First-principles data

[r2SCAN-D4/SMD//B3LYP-D4 with no outer waters] aqueous conversion of [Ba(C2H5O7P2)(H2O)6]⁻ (distorted dodecahedral, singlet, ligand bound by 2 phosphoryl O, protonated at alcohol O and phosphoryl O) to [Ba(C2H5O7P2)(H2O)7]⁻ (capped square antiprismatic, singlet, ligand bound by 2 phosphoryl O, protonated at alcohol O and phosphoryl O), balanced by liquid water; ligand, in any protonation state: 1-hydroxyethane-1,1-diphosphonate (remark: not checked against measurements): change in standard Gibbs free energy at 25 °C = 9.3 kJ/mol
[rev-vdW-DF2] OH/H-terminated AlN(10-10) (one OH on each surface Al, one H on each surface N), band of the torsion of CH3 bonded to N (mixed with the skeletal bend at Hf bonded to three N and two O; 3 modes per cell) at the reacting site after the step O-H* + Hf(NMe2)4 → O-Hf(NMe2)3* + HNMe2, simulation cell of 0.9 nm² (remark: the product may have lower forms; less sure, as it couples to atoms that were held): intensity-weighted band center in the harmonic approximation = 314 cm⁻¹
[rev-vdW-DF2] adsorbate-free Mo(110), band of the Mo-O stretch of O bonded to C and three Mo (the higher in wavenumber of 2 such; one mode per cell) at the reacting site before the step OMe* → O* + CH3* (earlier: OMe is adsorbed alone), simulation cell of 1.1 nm² (remark: not checked against measurements): infrared intensity I⊥ (per cell, field perpendicular to the surface plane) = 0.0 km/mol
[HSE06 hybrid DFT] rutile GeO2 (P42/mnm, no. 136), Mn_Ge, charge -1, spin 2, about D2h symmetry, nucleus: Ge with 6 O at 1.81 to 1.92 Å, 3.45 Å from the atom with the most spin, mean of 4 alike (remark: the isotropic part lacks core polarization): isotropic hyperfine coupling A_iso of the ⁷³Ge nucleus = -1.87 MHz, ⁷³Ge axial hyperfine parameter b (defined by A∥ = a + 2b) = -0.10 MHz